DFT results

We ran r2SCAN on silver incorporated on the ruthenium sublattice in hexagonal RuB (ruthenium boride) (P-6m2) (site fraction 1/18) (remark: doubtful) and found that its substitution energy is 3.75 eV.
We ran HSE06 on V3W (Fm-3m) and found that its density of states within about 0.4 eV of the Fermi level is 1.110 states/eV per atom.
We ran EAM (force field) on tetragonal intermetallic Pt2PdCu3 (P4/mmm) and found that its volume is 13.0 Å³/atom.
When a neutral vacant copper site (next to 1 Ag, 3 Au, 2 Cu and 4 Sn) in monoclinic intermetallic AgAu3Cu2Sn2 (Pm) (periodic cell with 32 atoms) is calculated with HSE06, the density of states within about 0.4 eV of the Fermi level is 0.274 states/eV per atom.
We ran r2SCAN+D3(BJ) on a neutral vacant aluminum site in tetragonal intermetallic Sc5Ag4Al (P4/mmm) (40-atom simulation cell, with respect to the elemental phases) (remark: doubtful: it includes the strain energy of another functional's geometry) and found that its formation energy is 1.97 eV.
When trigonal Hf4TaSe10 (hafnium tantalum selenide) (P-3m1) is calculated with r2SCAN-L (remark: doubtful: it includes the strain energy of another functional's geometry), the formation energy is -1.34 eV/atom.
When KNaSr2Br6 (R3) is calculated with PBEsol+D3, the mean electron effective mass is 0.35 m_e.
We ran PBEsol on the (100) facet of tetragonal Mg2Si (magnesium silicide) (P4/nmm) (slab thickness = 4.1 Å) and found that its density of states within about 0.2 eV of the Fermi level is 0.210 states/eV per atom.
When tetragonal intermetallic Ti3VMo4Pd4 (I4mm) is calculated with vdW-DF2, the calculated band gap is 0.00 eV.
When the neutral oxygen interstitial in hexagonal AmCl3 (americium chloride) (P6_3/m) (24-atom simulation cell, with respect to the elemental phases) is calculated with HSE06 (remark: doubtful: it includes the strain energy of another functional's geometry), the formation energy is 2.67 eV.
When tetragonal intermetallic MoCoGa (I4mm) is calculated with r2SCAN, the volume is 13.1 Å³/atom.
When cubic intermetallic TiV2Ir(110) (F-43m) (slab thickness = 8.5 Å) is calculated with PBEsol, the work function is 4.66 eV.
We ran BEEF-vdW on titanium incorporated on the chromium sublattice in tetragonal intermetallic CrPd9Ag2 (P4/mmm) (site fraction 1/4) (remark: not the ground state; doubtful: it includes the strain energy of another functional's geometry) and found that its substitution energy is -2.51 eV.
When monoclinic HfTiV2O8 (hafnium titanium vanadium oxide) (Pm) is calculated with r2SCAN, the density is 3.721 g/cm³, the mean distance to the nearest neighbour is 1.818 Å, the lattice constant a is 5.978 Å, the lattice constant b is 3.802 Å, the lattice constant c is 8.957 Å and the β of the conventional cell is 90.51 °.
We ran r2SCAN on gold incorporated on the platinum sublattice in orthorhombic intermetallic LaIrPtGa2 (Cmme) (site fraction 1/6) and found that its substitution energy is 0.93 eV.
When zirconium incorporated on the tantalum sublattice in orthorhombic TaNbMnB4 (tantalum niobium manganese boride) (Imm2) (site fraction 1/5) is calculated with HISS, the density of states within about 0.4 eV of the Fermi level is 0.166 states/eV per atom, the spin polarisation near the Fermi level is 3.71 %, the net spin moment of the cell is 14.13 μB and the largest spin moment on one atom is 3.388 μB.
We ran LDA on the (111) surface of Y6Al2O (Fm-3m) (21.8 Å film) and found that its work function is 3.81 eV.
We ran PBEsol on Zn substituting for Ga in Ca5Ga2Al (Fmmm) (1 in 8) and found that its density of states within about 0.4 eV of the Fermi level is 0.880 states/eV per atom.
We ran r2SCAN on a neutral phosphorus-on-gallium antisite defect (site 4 of 5) in monoclinic AlGa5NP5 (Pm) (periodic cell with 24 atoms) and found that its mean outward shift of the defect site's first shell of neighbours is 0.036 Å and its largest shift of a host atom is 0.218 Å.
When monoclinic K2RuBr6 (potassium ruthenium bromide) (C2/m) is calculated with HSE06, the net magnetic moment is 0.22 μB/atom.
We ran r2SCAN on a neutral vacant tin site (site 4 of 4) in trigonal ordered Sn0.25Ge0.6875Si0.0625 (P3m1) (periodic cell with 48 atoms) (remark: doubtful: a label or description may not fit the structure that was computed) and found that its mean outward shift of the defect site's first shell of neighbours is -0.586 Å and its largest shift of a host atom is 2.095 Å.
When selenium incorporated on the oxygen sublattice (4-fold site) in hexagonal Gd2O3 (site fraction 1/18) is calculated with PBEsol+U, the net spin moment of the cell is 84 μB and the largest spin moment on one atom is 6.853 μB.
We ran HSE06+D3(BJ) on a neutral vacant selenium site (site 2 of 5) in monoclinic Nb2Se9 (niobium selenide) (C2/c) (periodic cell with 44 atoms) and found that its calculated widest gap near the Fermi level is 0.806 eV and its calculated gap between filled and empty levels is 0.806 eV.
We ran MEAM (force field) on rhombohedral intermetallic FeCo2Ni2(11-20) (R3m) (slab thickness = 4.9 Å) and found that its surface energy is 2.09 J/m2.